{"formula": "orthorhombic NbV6Mo", "sg": "Amm2, no. 38", "xc": "r²SCAN", "states at the Fermi level per eV per atom of its element (Nb 4d)": 0.69, "states at the Fermi level per eV per atom of its element (V 3d)": 1.33, "states at the Fermi level per eV per atom of its element (Mo 4d)": 0.42}
{"formula": "orthorhombic Hf3AsN", "sg": "Cmcm, no. 63", "xc": "r²SCAN", "states at the Fermi level per eV per atom of its element (Hf 5d)": 0.37, "states at the Fermi level per eV per atom of its element (As 4s)": 0.012, "states at the Fermi level per eV per atom of its element (As 4p)": 0.087, "states at the Fermi level per eV per atom of its element (N 2p)": 0.059}
{"formula": "monoclinic Mg17Zn11Al", "sg": "Cm, no. 8", "xc": "r²SCAN", "states at the Fermi level per eV per atom of its element (Zn 3d)": 0.007, "states at the Fermi level per eV per atom of its element (Al 3p)": 0.54}
{"formula": "tetragonal MnGaRuO6", "sg": "P4_2nm, no. 102", "xc": "r2SCAN+U", "states at the Fermi level per eV per atom of its element (Mn 3d)": 0.050, "states at the Fermi level per eV per atom of its element (Ga 4s)": 0.002, "states at the Fermi level per eV per atom of its element (Ga 4p)": 0.001, "states at the Fermi level per eV per atom of its element (Ru 4d)": 0.25, "states at the Fermi level per eV per atom of its element (O 2p)": 0.066}
{"formula": "tetragonal Zr2TiPtN", "sg": "P4/mmm, no. 123", "xc": "r²SCAN", "states at the Fermi level per eV per atom of its element (Zr 4d)": 0.57, "states at the Fermi level per eV per atom of its element (Ti 3d)": 0.98, "states at the Fermi level per eV per atom of its element (Pt 5d)": 0.30, "states at the Fermi level per eV per atom of its element (N 2p)": 0.027}
{"formula": "tetragonal YAgAs2", "sg": "I4/mmm, no. 139", "xc": "r²SCAN", "states at the Fermi level per eV per atom of its element (Y 4d)": 0.11, "states at the Fermi level per eV per atom of its element (Ag 4d)": 0.043, "states at the Fermi level per eV per atom of its element (As 4s)": 0.020, "states at the Fermi level per eV per atom of its element (As 4p)": 0.28}
{"formula": "La5Bi4Sb", "sg": "I4/m", "xc": "r2SCAN+rVV10", "states at the Fermi level per eV per atom of its element (La 5d)": 0.068, "states at the Fermi level per eV per atom of its element (La 4f)": 0.018, "states at the Fermi level per eV per atom of its element (Bi 6s)": 0.00, "states at the Fermi level per eV per atom of its element (Bi 6p)": 0.060, "states at the Fermi level per eV per atom of its element (Sb 5s)": 0.00, "states at the Fermi level per eV per atom of its element (Sb 5p)": 0.049}
{"formula": "trigonal Rh4IrPt7", "sg": "P-3m1, no. 164", "xc": "r²SCAN", "states at the Fermi level per eV per atom of its element (Rh 4d)": 1.92, "states at the Fermi level per eV per atom of its element (Ir 5d)": 1.19, "states at the Fermi level per eV per atom of its element (Pt 5d)": 1.45}
{"formula": "orthorhombic MgCoIn2", "sg": "Cmcm, no. 63", "xc": "r²SCAN", "states at the Fermi level per eV per atom of its element (Co 3d)": 0.40, "states at the Fermi level per eV per atom of its element (In 5s)": 0.044, "states at the Fermi level per eV per atom of its element (In 5p)": 0.27}
{"formula": "Ta2WFe", "sg": "Fm-3m", "xc": "r²SCAN", "states at the Fermi level per eV per atom of its element (Ta 5d)": 0.32, "states at the Fermi level per eV per atom of its element (W 5d)": 0.49, "states at the Fermi level per eV per atom of its element (Fe 3d)": 0.81}
{"formula": "orthorhombic Sc6ZnIn5", "sg": "Cmmm, no. 65", "xc": "r²SCAN", "states at the Fermi level per eV per atom of its element (Sc 3d)": 0.73, "states at the Fermi level per eV per atom of its element (Zn 3d)": 0.009, "states at the Fermi level per eV per atom of its element (In 5s)": 0.017, "states at the Fermi level per eV per atom of its element (In 5p)": 0.19}
{"formula": "rhombohedral La4GdSe5", "sg": "R-3m, no. 166", "xc": "r2SCAN+rVV10", "states at the Fermi level per eV per atom of its element (La 5d)": 0.84, "states at the Fermi level per eV per atom of its element (La 4f)": 0.21, "states at the Fermi level per eV per atom of its element (Gd 5d)": 0.73, "states at the Fermi level per eV per atom of its element (Gd 4f)": 0.21, "states at the Fermi level per eV per atom of its element (Se 4p)": 0.064}
{"formula": "TiPd3Zn2", "sg": "P4/mmm", "xc": "r²SCAN", "states at the Fermi level per eV per atom of its element (Ti 3d)": 1.05, "states at the Fermi level per eV per atom of its element (Pd 4d)": 0.17, "states at the Fermi level per eV per atom of its element (Zn 3d)": 0.005}
{"formula": "monoclinic Na3U2NpS6", "sg": "C2/m, no. 12", "xc": "r²SCAN", "states at the Fermi level per eV per atom of its element (U 6d)": 0.12, "states at the Fermi level per eV per atom of its element (U 5f)": 0.25, "states at the Fermi level per eV per atom of its element (Np 6d)": 0.10, "states at the Fermi level per eV per atom of its element (Np 5f)": 0.025, "states at the Fermi level per eV per atom of its element (S 3p)": 0.020}
{"formula": "rhombohedral ScMg2Co9", "sg": "R-3m, no. 166", "xc": "r²SCAN", "states at the Fermi level per eV per atom of its element (Sc 3d)": 0.66, "states at the Fermi level per eV per atom of its element (Co 3d)": 0.72}
{"formula": "rhombohedral EuRh3Ge7", "sg": "R-3c, no. 167", "xc": "r²SCAN", "states at the Fermi level per eV per atom of its element (Eu 5d)": 0.14, "states at the Fermi level per eV per atom of its element (Eu 4f)": 2.26, "states at the Fermi level per eV per atom of its element (Rh 4d)": 0.20, "states at the Fermi level per eV per atom of its element (Ge 4s)": 0.030, "states at the Fermi level per eV per atom of its element (Ge 4p)": 0.16}
{"formula": "orthorhombic La2Zn2Al", "sg": "Cmmm, no. 65", "xc": "r²SCAN", "states at the Fermi level per eV per atom of its element (La 5d)": 1.45, "states at the Fermi level per eV per atom of its element (La 4f)": 0.14, "states at the Fermi level per eV per atom of its element (Zn 3d)": 0.016, "states at the Fermi level per eV per atom of its element (Al 3p)": 0.62}
{"formula": "Ta4FeP", "sg": "P4/mcc", "xc": "r²SCAN", "states at the Fermi level per eV per atom of its element (Ta 5d)": 0.48, "states at the Fermi level per eV per atom of its element (Fe 3d)": 0.54, "states at the Fermi level per eV per atom of its element (P 3p)": 0.048}
{"formula": "monoclinic Ti3IrGa2", "sg": "C2/c, no. 15", "xc": "r²SCAN", "states at the Fermi level per eV per atom of its element (Ti 3d)": 1.08, "states at the Fermi level per eV per atom of its element (Ir 5d)": 0.43, "states at the Fermi level per eV per atom of its element (Ga 4s)": 0.022, "states at the Fermi level per eV per atom of its element (Ga 4p)": 0.15}
{"formula": "Sc4FeAu3", "sg": "P4/mmm", "xc": "r²SCAN", "states at the Fermi level per eV per atom of its element (Sc 3d)": 0.75, "states at the Fermi level per eV per atom of its element (Fe 3d)": 1.71, "states at the Fermi level per eV per atom of its element (Au 5d)": 0.094}
{"formula": "cubic MoMn4Ir", "sg": "F-43m, no. 216", "xc": "r²SCAN", "states at the Fermi level per eV per atom of its element (Mo 4d)": 0.77, "states at the Fermi level per eV per atom of its element (Mn 3d)": 0.69, "states at the Fermi level per eV per atom of its element (Ir 5d)": 0.61}
{"formula": "orthorhombic GdIr2B2", "sg": "Fddd, no. 70", "xc": "r²SCAN", "states at the Fermi level per eV per atom of its element (Gd 5d)": 0.88, "states at the Fermi level per eV per atom of its element (Gd 4f)": 0.046, "states at the Fermi level per eV per atom of its element (Ir 5d)": 0.31, "states at the Fermi level per eV per atom of its element (B 2p)": 0.21}
{"formula": "cubic Mn6AlGe", "sg": "Pm-3, no. 200", "xc": "r²SCAN", "states at the Fermi level per eV per atom of its element (Mn 3d)": 0.55, "states at the Fermi level per eV per atom of its element (Al 3p)": 0.21, "states at the Fermi level per eV per atom of its element (Ge 4s)": 0.012, "states at the Fermi level per eV per atom of its element (Ge 4p)": 0.23}
{"formula": "cubic Sc3SiN", "sg": "Pm-3m, no. 221", "xc": "r²SCAN", "states at the Fermi level per eV per atom of its element (Sc 3d)": 0.78, "states at the Fermi level per eV per atom of its element (Si 3p)": 0.13, "states at the Fermi level per eV per atom of its element (N 2p)": 0.048}